Calculated properties

HSE run on GdPt2Ge2 [P4/nmm], (100) surface, 4.3 Å film finished: work function = 3.94 eV
DFT-LDA run on Zn3Se2Te [P3m1], neutral Te-on-Se antisite (site 1 of 2), relative to the pure elements, supercell of 24 atoms (remark: doubtful: it includes the strain energy of another functional's geometry) finished: defect formation energy = 0.34 eV
r²SCAN run on AuAg2In [I4/mmm], Ni substituting for Ag, 1 in 18 finished: lattice constant a = 4.112 Å, lattice constant c = 8.575 Å, mean distance from the doped site to its 12 nearest neighbours = 2.885 Å, change in volume per atom = -1.168 %
DFT-LDA run on WIrO6 [Fm-3m], Nb substituting for W, 1 in 4 finished: density of states within about 0.4 eV of the Fermi level = 0.492 states/eV per atom
GGA-PBEsol run on NiFe2Mn [R-3m] (remark: doubtful) finished: elastic constant C12 = 136.4 GPa, elastic constant C13 = 85.72 GPa, elastic constant C33 = 470.3 GPa, elastic constant C44 = 112.3 GPa, largest spin moment on one atom = 1.368 μB, Poisson's ratio (Hill average) = 0.244
DFT-LDA run on ZnSbI [Cmcm], isolated sheet, 2-layer-thick film finished: electron affinity = 4.51 eV
MACE-MPA-0 (machine-learned potential) run on ReNa2RbO4 [I-4] finished: energy of formation = -1.72 eV/atom
HSE run on YbNi2Ge2 [I4/mmm] finished: density of states within about 0.2 eV of the Fermi level = 0.490 states/eV per atom
GGA-PBEsol run on Na2CS3 [C2/c], Mg substituting for Na, 1 in 12 finished: substitution energy = 0.18 eV
DFT-LDA run on CuSO4, neutral O-site vacancy (2-fold site) in a sheet, 24 atoms/cell finished: net spin moment of the cell = 0.000 μB, largest spin moment on one atom = 0.000 μB
MACE-MPA-0 (machine-learned potential) run on Fe3As [Pm-3m] finished: energy of formation = 0.01 eV/atom
optB88-vdW run on BaIrGe3 [I4mm], Sb substituting for Ge (4-fold site), 1 in 15 (remark: doubtful: it includes the strain energy of another functional's geometry) finished: substitution energy = 0.15 eV
GGA-PBEsol run on MoY2Ba3O9 [P-3m1] finished: calculated widest gap near the Fermi level = 1.924 eV, calculated gap between filled and empty levels = 1.924 eV
HSE run on MoTa3 [I4/mmm], (100) surface plane, film thickness 6.9 Å (remark: doubtful: it includes the strain energy of another functional's geometry) finished: surface energy = 2.80 J/m2
HSE run on SnNiNb [P63/mmc] finished: density of states within about 0.4 eV of the Fermi level = 0.455 states/eV per atom
HSE run on Al2S3 [I41md], neutral Al-on-S antisite (2-fold site), in the sulfur-rich limit, using a cell of 40 atoms finished: defect formation energy = 7.43 eV